Calculated properties

r2SCAN+rVV10 predicts that the reaction O-H* + SiMe3Cl → O-SiMe3* + HCl (first ligand exchange) on amorphous SiO2 with 4.1 OH per nm² (1.45 nm² cell) (remark: one patch of a glass that a learned potential made; the reference surface relaxed to a lower form) has a length of the new Si-O bond in the product of 1.66 Å.